Simulation summary

Al0.6B0.4O0.6N0.6 on a GaN substrate; dielectric-dependent PBE0 (remark: a learned potential made the glass); computed band gap of the dielectric: 5.67 eV